Computed values

HgLi2S2 [I4/mmm, no. 139] | BEEF-vdW | volume per atom 21.0 A^3/atom
Cu2LaLuO2Se2 [P4mm, no. 99], -2.4% strain applied along the [100] axis | r²SCAN | volume per atom 16.8 A^3/atom
Fe5W3 [P4/mmm, no. 123] | LDA | volume per atom 12.2 A^3/atom
BSe [R-3m, no. 166], +0.8% equibiaxial strain in (0001) | HSE06+D3(BJ) | volume per atom 15.6 A^3/atom
AuNbTi [P4/nmm, no. 129], +2.4% strain applied along the [100] axis | r²SCAN | volume per atom 17.4 A^3/atom
Ca2HfZrSb4 [P2/m] | r²SCAN | volume per atom 28.1 A^3/atom
La4O2S3Te [Cm, no. 8] | r²SCAN | volume per atom 24.2 A^3/atom
InRh3Zn2 [P4/mmm, no. 123] | r2SCAN+D3(BJ) | volume per atom 14.1 A^3/atom
Ba4S2SeTe [Pmmm, no. 47], +0.5% strain applied along the [001] axis | MACE-MPA-0 (machine-learned potential) | volume per atom 37.4 A^3/atom
half-Heusler RhScTe | PBEsol | volume per atom 20.3 A^3/atom
Ge2Si3Sn [P3m1, no. 156] | PET-OMat-S (machine-learned potential) | volume per atom 23.8 A^3/atom
AsInS [P21/m, no. 11] | HSE06 | volume per atom 22.9 A^3/atom